DFT results

formula & case & method & remark & result \\
\hline
the aqueous cleavage of the Si-O bond of Si(OH)2F-OSi(OH)3 (a cluster model of SiO2) by HF2⁻ & no further explicit waters, etchant at 1 mol/L, associative path & LC-ωPBE-D3(BJ)/SMD//B3LYP-D4 & this method missed its lab check; with so few waters the barrier may be far off & effective activation Gibbs energy at 25 °C (maximum rise above the lowest preceding minimum, reactants included) 40.1 kJ/mol; log₁₀(k$_{TST}$/s⁻¹) per bond (25 °C, [etchant] = 1 M) 5.8 \\
Sn–O bond cleavage in the tin silicate cluster model Sn(OH)$_{3}$–OSi(OH)$_{3}$ by HF with H$_{3}$O⁺ in aqueous solution & pathway with the new ligand coordinating to the metal first, 3 additional explicit waters, preformed etchant complex at 1 mol/L & ωB97M-V/C-PCM//B3LYP-D4 & this method missed its lab check; the metal has fewer neighbors than in many solids, so may react far more easily than its film; the metal may hold too few waters; ωB97M-V's barriers on metals are below measured ones; forms with a further bridge, which can be much lower, were left out & effective activation Gibbs energy at 25 °C (maximum rise above the lowest preceding minimum, reactants included) 63.0 kJ/mol; log10 of the Eyring rate constant per bond (s⁻¹) at 25 °C and 1 M preassociated etchant 1.8 \\
the aqueous cleavage of the Si-H bond of Si(SiH3)3-H (a cluster model of silicon) by HF2⁻ & no further explicit waters, etchant at 1 mol/L, associative path & r2SCAN-D4/SMD//B3LYP-D4 & this method missed its lab check; with so few waters the barrier may be far off & effective activation Gibbs energy at 25 °C (maximum rise above the lowest preceding minimum, reactants included) 77.3 kJ/mol; log₁₀(k$_{TST}$/s⁻¹) per bond (25 °C, [etchant] = 1 M) -0.8 \\
the aqueous cleavage of the Al-N bond of Al(OH)2(H2O)-NHAl(OH)2(H2O) (a cluster model of AlN) by water & 3 further explicit waters, in pure water, hydrolysis & ωB97M-V/C-PCM//B3LYP-D4 & this method missed its lab check; the metal has fewer neighbors than in many solids, so may react far more easily than its film; the metal may hold too few waters; ωB97M-V's barriers on metals are below measured ones; forms with a further bridge, which can be much lower, were left out & effective activation Gibbs energy at 25 °C (maximum rise above the lowest preceding minimum, reactants included) 49.3 kJ/mol; decadic logarithm of the Eyring–Polanyi rate per bond in s⁻¹ at 25 °C in neat water 4.1 \\